## VTiO₄ (space group I-4m2, no. 119), uniaxial [001] strain of +2.4%
PBE results
mean transverse strain ε_trans: -0.693 %

## Al₈Fe₄Th (space group I4/mmm, no. 139), uniaxial [110] strain of +1.5%
PBEsol results
mean transverse strain ε_trans: -0.331 %

## InGa2P3 (space group P3m1), -3% uniaxial strain along [0001]
PBEsol results
mean transverse strain ε_trans: 0.695 %

## SiO₂ (space group P6₅22, no. 179), uniaxial [0001] strain of +0.75%
PBEsol results
mean transverse strain ε_trans: -0.256 %

## CuNiCo₃ (space group R3m, no. 160), uniaxial [0001] strain of -0.8%
PBEsol results
remark: doubtful
mean transverse strain ε_trans: 0.179 %

## MoWSi₄ (space group P4/mmm, no. 123), uniaxial [110] strain of +2%
PBEsol results
mean transverse strain ε_trans: -0.250 %

## Sn₂Si₃Ge₅ (space group I-4m2, no. 119), uniaxial [110] strain of -2.4%
PBEsol results
mean transverse strain ε_trans: 0.730 %

## TaNbVN3 (space group P3m1), +1.5% uniaxial strain along [0001]
LDA results
mean transverse strain ε_trans: -0.272 %